Computed values

* CdZn2O3 (space group R3m): r2SCAN+rVV10 ΔEf -1.46 eV/atom
* Mg2Zn (space group Fddd, #70), slab: large: DFT (r2SCAN) (remark: +0.74 eV and +0.66 eV on other faces) difference in adsorption energies (H minus N) at the r²SCAN level 0.35 eV
* BiMg16Sb7N24 (space group Pm): r2SCANh ΔEf -0.48 eV/atom
* Sr4SnSi (space group R-3m), (0001) surface: the study of adsorption in HSE06+D4 (starting from r2SCAN's structures) HSE06+D4 adsorption energy of sulfur -1.97 eV
* Zn2Ti3O8 (space group P63mc), (11-22) surface: DFT (r2SCAN) surface energy 1.16 J m⁻²
* LaTi3VN5 (space group Pmmn, #59): DFT (r2SCAN) calculated density 6.14 g/cm³, signed distance to the hull of all other phases (positive above) 83 meV atom⁻¹, atomization energy per atom 6.33 eV/atom, DOS at EF 0.37 per eV per atom
* AlO(OH) (space group P63mc, #186), scheme: MBD-FI, parts: layers: HSE06 without dispersion (on r2SCAN+rVV10's structures) E_exf (HSE06, no dispersion) 104.0 meV Å⁻²
* Zr2ON2 (space group C2/m, #12), (401) surface plane: DFT (r2SCAN) surface energy 1.38 J m⁻²
* Ta2PtSe7 (space group C2/m, #12): r2SCAN+rVV10 E_exfol 22.4 meV Å⁻², exfoliation energy per unit area without the van der Waals term 4.4 meV Å⁻²
* VBe2C2 (space group P-3m1, #164), H interstitial: DFT (r2SCAN) binding energy of an extra hydrogen atom to the host lattice -1.54 eV, effective volume of one added hydrogen atom 3.9 Å³, total magnetic moment of the cell with one extra H atom relative to the pristine cell 0.19 Bohr magnetons
* YTa26C27 (space group Fm-3m): DFT (r2SCAN) calculated density 14.01 g/cm³, signed distance to the hull of all other phases (positive above) 8 meV atom⁻¹, atomization energy per atom 8.39 eV/atom, DOS at EF 0.29 per eV per atom
* Ga2Mo3O12 (space group P2/c, #13): r2SCAN+U B0 137 GPa